slab model of the orthorhombic Pca21 Hf₀.₅Zr₀.₅O₂ (011) surface (free-standing, 8 cation layers), polar axis c, Hf and Zr in alternate planes, bare, faces named by its polarization as cut; r2SCAN+rVV10 (remark: not checked against measurements; the film left that phase as it relaxed, and what it became depends on the search); surface excess stress per side of the slab, parallel to the 5.25 Å cell axis (negative if compressive) -4.46 N/m; half the slab's total excess 2D stress perpendicular to the 5.25 Å lattice vector (tensile positive) 9.63 N/m; excess shear stress per face along the 5.25 Å cell edge (absolute value) 0.17 N/m